At the SG4 level, a (11-20)-oriented surface of CaAu2Al in R-3m, No. 166 (4.5 Å thick) (remark: doubtful) shows a density of states within about 0.2 eV of the Fermi energy of 0.340 states/eV per atom.
According to PBEsol, ScAlGe in P4/nmm, No. 129 has a V/N of 17.6 Å^3/atom.
At the PET-OMAD-S (machine-learned potential) level, a (010)-oriented surface of Mg2Rh3Si in Cmmm, No. 65 (12.7 Å thick) shows a surface formation energy of 1.86 J/m².
According to r2SCAN, Ta substituting for Zr in Ba3Zr2PbO9 in P-3m1 (1 in 6) has an energy of substitution of 1.76 eV.
According to HSE06, a (001)-oriented surface of Y2Pt6Al in C2/m, No. 12 (18.0 Å thick) has a calculated band gap of 0.00 eV.
At the HSE06 level, a (11-20) film of AgInSe2 (about 9 Å thick (on the ordered crystal's own axes)) shows a calculated minimum direct band gap of 1.494 eV.
According to HSE06, a neutral V_As center (site 2 of 3) in In6NAs5 in Cm, No. 8 (36 atoms per supercell, pure elements as reference) (remark: doubtful: it includes the strain energy of another functional's geometry) has an E_f of 2.30 eV.
At the HSE06 level, a Zr_Bi center (site 2 of 2) in Bi4V2O11 in P-1, No. 2 (1 in every 8 substituted) shows a calculated largest Eg near the Fermi energy of 2.287 eV, a calculated energy gap between occupied and unoccupied states of 2.287 eV, a net μ_spin per cell of 1 μB and a largest local spin magnetic moment μ_spin of 0.748 μB.
According to r2SCAN, a Cd_Ca center in Sr2CaCu2 in P4/mbm, No. 127 (1 in every 6 substituted) has an energy of substitution of -0.35 eV.
According to EAM (force field), a (10-10)-oriented surface of Ta4W5 in P-3m1, No. 164 (11.7 Å thick) has a surface formation energy of 2.69 J/m².
At the LDA level, CuAuO2 in I4122, No. 98 shows a density of states within about 0.4 eV of the Fermi energy of 0.467 states/eV per atom.
According to r2SCAN, CoNiSi2 in P21, No. 4 has a density of states within about 0.2 eV of the Fermi energy of 0.388 states/eV per atom.
At the HSE12 level, a (010)-oriented surface of Ca2PF in Pmmn, No. 59 (10.6 Å thick) (remark: doubtful: it includes the strain energy of another functional's geometry) shows a surface formation energy of 0.85 J/m².
According to PBEsol+SOC, a (11-20)-oriented surface of LiErS2 in R-3m, No. 166 (3.9 Å thick) has a largest local spin magnetic moment μ_spin of 2.603 μB and a max. abs. orbital moment on a single atom of 3.232 μB.
According to r2SCAN+D3(BJ), a neutral F_i center in LiYB4H16 in P-42m, No. 111 (periodic cell with 44 atoms) has a maximum host-atom displacement of 0.693 Å.
At the mBEEF level, Ti2PBi in P63/mmc, No. 194 shows a density of states within about 0.4 eV of the Fermi energy of 0.506 states/eV per atom.
According to N12, a (10-10)-oriented surface of Sc4Pd2AgIn in R-3m, No. 166 (6.8 Å thick) has an E_vac − EF of 3.18 eV.
According to HSE06, a Pt_Cu center in AgCu2O4 in C2/c, No. 15 (1 in every 8 substituted) has a density of states within about 0.4 eV of the Fermi energy of 0.187 states/eV per atom.
At the r2SCAN level, Mg2GaPN4 in Pmn21, No. 31 shows a ΔEf of -0.97 eV/atom.
At the r2SCAN level, a Pb_Rh center in Ca2Rh in Fm-3m, No. 225 (1 in every 16 substituted) shows a lattice constant a of 6.920 Å, a mean distance between the dopant and its 8 nearest neighbours of 3.178 Å and a lattice volume change on a per-atom basis of 1.798 %.
According to HSE06, Sr3MnN3 in P63/m, No. 176 (remark: doubtful: the run may have ended in a false, metastable or unconverged electronic or spin state) has a density of states within about 0.4 eV of the Fermi energy of 0.240 states/eV per atom and a spin polarization P close to the Fermi level of 94.12 %.
At the BLYP level, a (101)-oriented surface of IrPtSn4 in P4/mmm, No. 123 (7.4 Å thick) shows a density of states within about 0.2 eV of the Fermi energy of 0.417 states/eV per atom.
At the MS-B86bl level, a neutral B-on-As antisite (next to 3 Al and 1 In) in InAl2BAs4 in R3m (32-atom cell, from the pure elements) (remark: doubtful: it includes the strain energy of another functional's geometry) shows an E_f of 2.32 eV.
According to PBEsol, the (100) surface of Ca2PtO4 in Pbam (14.3 Å film) has a surface formation energy of 1.88 J/m².
At the r2SCAN level, a (101)-oriented surface of V5Mo4Rh in P4/mmm, No. 123 (11.9 Å thick) shows a density of states within about 0.2 eV of the Fermi energy of 0.920 states/eV per atom.
According to r2SCAN, ScPt5 in P6/mmm, No. 191 has a ΔEf of -0.54 eV/atom.
At the LDA level, a Sn_Ta center (site 1 of 2) in Zr2Ta2MoC5 in Cm, No. 8 (1 in every 6 substituted) shows a density of states within about 0.4 eV of the Fermi energy of 0.334 states/eV per atom.
At the r2SCAN+rVV10 level, a (010)-oriented surface of WInO4 in Cmmm, No. 65 (3.5 Å thick) shows a surface formation energy of 1.04 J/m².
According to HSE06, a Ge_As center (site 1 of 2) in Ba8AgAs5 in I-4, No. 82 (dopant: Ge, 20%) has a calculated largest Eg near the Fermi energy of 0.547 eV, a calculated energy gap between occupied and unoccupied states of 0.000 eV and a net μ_spin per cell of 1 μB.
At the LDA level, the (11-20) surface of FeCo7 in P-6m2 (6.1 Å film) shows a spin polarization P close to the Fermi level of -73.15 % and a largest local spin magnetic moment μ_spin of 2.873 μB.
At the r2SCAN level, ordered In0.6Al0.4P in C2/m, No. 12 shows a density of states within about 0.4 eV of the Fermi energy of 0.392 states/eV per atom.
At the r2SCAN+D3(BJ)-ATM level, the (010) surface of In3NP2 in Imm2 (11.9 Å film) shows a surface formation energy of 0.85 J/m².